LDA predicts that N on the O site (N_O) (6-fold site) in Cd2CaCs2O4 (C2/m) (substituted fraction x = 1/12) has a total magnetic moment per cell of 1 Bohr magnetons and a largest on-site spin moment of 0.547 Bohr magnetons.
r2SCAN+D3(BJ) gives As on the S site (As_S) (next to 6 Mg) in ordered Mg0.75Cd0.125Zn0.125S (P4/mmm) (substituted fraction x = 1/16) (remark: doubtful) a total magnetic moment per cell of 0.333 Bohr magnetons and a largest on-site spin moment of 0.140 Bohr magnetons.
AM05 predicts that V substituting for Si in K2NiF4-type Ca2SiO4 (I4/mmm) (1 in 9) has a total magnetic moment per cell of 1 Bohr magnetons and a largest on-site spin moment of 0.875 Bohr magnetons.
TASK predicts that Bi on the Sr site (Bi_Sr) in cubic perovskite SrSiO3 (substituted fraction x = 1/8) (remark: doubtful) has a total magnetic moment per cell of 0.474 Bohr magnetons and a largest on-site spin moment of 0.189 Bohr magnetons.
vdW-DF-cx gives Cr substituting for In in orthorhombic InS (Pnnm) (1 in 16) a total magnetic moment per cell of 3 Bohr magnetons and a largest on-site spin moment of 2.769 Bohr magnetons.
r2SCAN predicts that Cs on the Ba site (Cs_Ba) in TaLaBa2O6 (R-3) (12.5% Cs doping) has a total magnetic moment per cell of 1 Bohr magnetons and a largest on-site spin moment of 0.066 Bohr magnetons.
LDA gives Sn on the Te site (Sn_Te) in BeTe (F-43m) (substituted fraction x = 1/27) (remark: doubtful: the moment doesn't fit the electron count, so bands are partly filled on this k-mesh) a total magnetic moment per cell of 1.247 Bohr magnetons and a largest on-site spin moment of 0.290 Bohr magnetons.
rVV10 predicts that Sn on the As site (Sn_As) in ScAsS3 (Pnma) (substituted fraction x = 1/8) (remark: doubtful: the moment doesn't fit the electron count, so bands are partly filled on this k-mesh) has a total magnetic moment per cell of 0.533 Bohr magnetons and a largest on-site spin moment of 0.083 Bohr magnetons.
HSE06 gives a neutral missing O atom (v_O) (4-fold site) in InIrSr2O6 (C2/m) (30-atom simulation cell) a total magnetic moment per cell of 4 Bohr magnetons and a largest on-site spin moment of 1.015 Bohr magnetons.
r2SCAN predicts that N on the O site (N_O) (site 3 of 6) in AuCsI4O12 (C2) (8.33% N doping) has a total magnetic moment per cell of 1 Bohr magnetons and a largest on-site spin moment of 0.722 Bohr magnetons.
r2SCAN+rVV10 predicts that neutral antisite Ga on the Cr sublattice (Ga_Cr) in GaFeCr2N (P4/mmm) (30-atom simulation cell) (remark: doubtful) has a total magnetic moment per cell of 38.33 Bohr magnetons and a largest on-site spin moment of 2.621 Bohr magnetons.
optB88-vdW gives Cr on the Al site (Cr_Al) in chalcopyrite AlCuTe2 (substituted fraction x = 1/8) a total magnetic moment per cell of 3 Bohr magnetons and a largest on-site spin moment of 3.723 Bohr magnetons.
r2SCAN+rVV10 gives a neutral missing Co atom (v_Co) in CoBaS2O8 (R-3) (48-atom simulation cell) a total magnetic moment per cell of 11 Bohr magnetons and a largest on-site spin moment of 2.974 Bohr magnetons.
GAM predicts that Ge on the P site (Ge_P) in wurtzite-derived Zn2PN3 (substituted fraction x = 1/6) (remark: doubtful: the moment doesn't fit the electron count, so bands are partly filled on this k-mesh) has a total magnetic moment per cell of 0.532 Bohr magnetons and a largest on-site spin moment of 0.059 Bohr magnetons.
HSE06 predicts that Cl on the O site (Cl_O) (next to 2 Ge and 1 Ti) in TiGeO4 (Pmc21) (substituted fraction x = 1/16) (remark: doubtful) has a total magnetic moment per cell of 1 Bohr magnetons.
HSE06 gives P on the S site (P_S) (site 4 of 4) in CoZr2S4 (Cm) (12.5% P doping) a total magnetic moment per cell of 3.005 Bohr magnetons and a largest on-site spin moment of 1.870 Bohr magnetons.
HSE06 gives Sb on the Cu site (Sb_Cu) in CuSiO3 (Pmma) (substituted fraction x = 1/8) (remark: not the ground state) a total magnetic moment per cell of 6 Bohr magnetons and a largest on-site spin moment of 0.787 Bohr magnetons.
PBEsol gives a neutral missing Pd atom (v_Pd) in PdKRbBr4 (Pmmm) (28-atom simulation cell) a total magnetic moment per cell of 2 Bohr magnetons and a largest on-site spin moment of 0.410 Bohr magnetons.
LDA gives H on the O site (H_O) (site 1 of 3) in Bi2SO6 (C2/c) (4.17% H doping) a total magnetic moment per cell of 1 Bohr magnetons and a largest on-site spin moment of 0.479 Bohr magnetons.
PBEsol predicts that Co on the vanadium site (Co_V) in VCa3N3 (Cmcm) (substituted fraction x = 1/4) has a total magnetic moment per cell of 2 Bohr magnetons and a largest on-site spin moment of 1.183 Bohr magnetons.
r2SCAN gives Ag on the W site (Ag_W) in h-WO3 (P6/mmm) (substituted fraction x = 1/6) (remark: doubtful: the moment doesn't fit the electron count, so bands are partly filled on this k-mesh) a total magnetic moment per cell of 1.222 Bohr magnetons and a largest on-site spin moment of 0.117 Bohr magnetons.
r2SCAN+rVV10 predicts that Cl substituting for S in In6Se5S (P3m1) (1 in 4) (remark: doubtful: the moment doesn't fit the electron count, so bands are partly filled on this k-mesh) has a total magnetic moment per cell of 0.556 Bohr magnetons and a largest on-site spin moment of 0.054 Bohr magnetons.
HSE06 predicts that Cu on the Zn site (Cu_Zn) in ordered Cd0.75Zn0.25S0.75Se0.25 (Cm) (substituted fraction x = 1/4) (remark: doubtful) has a total magnetic moment per cell of 0.000 Bohr magnetons and a largest on-site spin moment of 0.000 Bohr magnetons.
r2SCAN+rVV10 gives a neutral missing P atom (v_P) in ordered Ga0.25Al0.75P0.5As0.5 (Cmm2) (32-atom simulation cell) a total magnetic moment per cell of 1 Bohr magnetons and a largest on-site spin moment of 0.166 Bohr magnetons.
r2SCAN gives Au on the Mg site (Au_Mg) in La2MgSiO6 (I4/m) (substituted fraction x = 1/4) a total magnetic moment per cell of 1.001 Bohr magnetons and a largest on-site spin moment of 0.534 Bohr magnetons.
r2SCAN gives a neutral Mg-on-Si antisite in MgAg2SiS4 (I-42m) (32-atom cell) (remark: doubtful: the moment doesn't fit the electron count, so bands are partly filled on this k-mesh) a total magnetic moment per cell of 1.563 Bohr magnetons and a largest on-site spin moment of 0.115 Bohr magnetons.
PBEsol+SOC predicts that Ta on the Sr site (Ta_Sr) in rock-salt SrO (Fm-3m) (substituted fraction x = 1/16) (remark: doubtful) has a total magnetic moment per cell of 0.384 Bohr magnetons, a largest on-site spin moment of 0.117 Bohr magnetons and a largest absolute orbital contribution to an atom's magnetic moment of 0.010 Bohr magnetons.
HSE12s gives a neutral N interstitial in MgCo (Fd-3m) (24-atom cell) (remark: doubtful) a total magnetic moment per cell of 22.23 Bohr magnetons.
PBEsol predicts that In on the Si site (In_Si) in Al2SiO5 (Pnnm) (substituted fraction x = 1/4) has a total magnetic moment per cell of 1 Bohr magnetons and a largest on-site spin moment of 0.232 Bohr magnetons.
PBEsol predicts that Ru on the Ta site (Ru_Ta) (site 2 of 2) in Ta2Bi4O11 (P-1) (substituted fraction x = 1/4) has a total magnetic moment per cell of 3 Bohr magnetons.
EV93 predicts that a neutral H interstitial in RbTlS (R3m) (36-atom cell) has a total magnetic moment per cell of 1 Bohr magnetons and a largest on-site spin moment of 0.112 Bohr magnetons.
BLYP gives Au on the W site (Au_W) in WSrO4 (C2/c) (substituted fraction x = 1/4) a total magnetic moment per cell of 3 Bohr magnetons and a largest on-site spin moment of 0.596 Bohr magnetons.